Simulation summary

When monoclinic lithium nickel oxide (LiNiO2) (C2/m) (temperature: 300) is calculated with Boltzmann equation in r²SCAN+U, the mean phonon Γ/ω at room temperature (r2SCAN+U BTE) is 2.20 % and the relative contribution of phonon coherences to the lattice thermal conductivity at room temperature (BTE, r2SCAN+U) is 2.00 %.